| crystal | symmetry | case | method | result |
|---|---|---|---|---|
| IrGe₄ | P3₁21 | Pt_Ge (site 2 of 3), site fraction 1/24 | DFT-PBEsol | density of states N(E) averaged over approximately E_F ± 0.4 eV 0.300 states/eV per atom |
| Sc₃PdCu₈ | P3m1 | neutral Vac_Sc (next to 12 Cu, 1 Pd and 3 Sc), calculated in a cell of 36 atoms | DFT-PBEsol | density of states N(E) averaged over approximately E_F ± 0.4 eV 0.608 states/eV per atom |
| PdAu₄Al | Amm2 | Cd_Pd, site fraction 1/6 | DFT-HSE06 | density of states N(E) averaged over approximately E_F ± 0.4 eV 0.286 states/eV per atom |
| Ti2In5 | P4/mbm | Zr substituting for Ti, 12.5% Zr | WC | density of states N(E) averaged over approximately E_F ± 0.4 eV 0.670 states/eV per atom |
| ordered Zr₀.₅Ti₀.₅N | C2 | Sn_Ti (site 2 of 3), site fraction 1/8 | DFT-PBEsol | density of states N(E) averaged over approximately E_F ± 0.4 eV 0.396 states/eV per atom |
| La₄GaSb | C2/c | - | r2SCAN+SOC | density of states N(E) averaged over approximately E_F ± 0.4 eV 1.001 states/eV per atom |
| TaMo2CrN2 | P4mm | neutral Cr vacancy, 24-atom cell | DFT-HSE06 | density of states N(E) averaged over approximately E_F ± 0.4 eV 0.255 states/eV per atom; spin polarisation near the Fermi level -35.78 %; total magnetic moment per cell 5.681 Bohr magnetons; largest atomic spin magnetic moment 2.480 Bohr magnetons |
| Al₈N₄As₃P | Cm | - | DFT-PBEsol | density of states N(E) averaged over approximately E_F ± 0.4 eV 0.130 states/eV per atom; Al₂NP–Al₂NAs mixing energy (Pmn21 endmembers as reference) 3.162 meV/atom |
| Ti3CN2 | P4/nmm | neutral Ti vacancy (next to 6 N), 48-atom cell | DFT-HSE06 | density of states N(E) averaged over approximately E_F ± 0.4 eV 0.227 states/eV per atom |
| B8 aluminium arsenide | - | Na_Al, site fraction 1/18 | BEEF-vdW | density of states N(E) averaged over approximately E_F ± 0.4 eV 0.328 states/eV per atom |
| La₆RhSb₂ | P31m | - | DFT-HSE06 | density of states N(E) averaged over approximately E_F ± 0.4 eV 1.006 states/eV per atom |
| B2 CoFe | - | Cd_Co, site fraction 1/16 | DFT-PBEsol | density of states N(E) averaged over approximately E_F ± 0.4 eV 0.872 states/eV per atom; spin polarisation near the Fermi level -63.60 %; total magnetic moment per cell 69.38 Bohr magnetons; largest atomic spin magnetic moment 2.726 Bohr magnetons |
| Nb₂MoSi₂ | P4/mbm | neutral Nb_Mo, calculated in a cell of 30 atoms | r2SCAN+SOC | density of states N(E) averaged over approximately E_F ± 0.4 eV 0.570 states/eV per atom |
| MgSc₂Hf | R3̄m | neutral Sc_Hf, calculated in a cell of 36 atoms | TM | density of states N(E) averaged over approximately E_F ± 0.4 eV 1.212 states/eV per atom |
| PtAu | P6₃/mmc | neutral Au_Pt, calculated in a cell of 48 atoms | DFT-HSE06 | density of states N(E) averaged over approximately E_F ± 0.4 eV 0.414 states/eV per atom |
| Nb2CoNi3 | P63/mmc | - | DFT-r2SCAN | density of states N(E) averaged over approximately E_F ± 0.4 eV 1.226 states/eV per atom; spin polarisation near the Fermi level -0.45 %; largest atomic spin magnetic moment 1.581 Bohr magnetons |